DFT results

monoclinic HfO2(001) after amination, with bridge-bonded NH2 at 3.8 nm⁻² and bridge-bonded OH at 3.8 nm⁻², F atom (bonded to Mo; accepting an H bond from N, accepting an H bond from O; one of 4 alike) of intact adsorbed MoF6, 0.95 nm⁻² coverage / PBEsol ΔSCF on r2SCAN+rVV10 geometries (remark: not checked against measurements; the surface is metastable, as it has a lower form; at best metastable, as a reacted form is lower) / F 1s XPS chemical shift referenced to the F atom bonded to Mo in the free MoF6 molecule -3.62 eV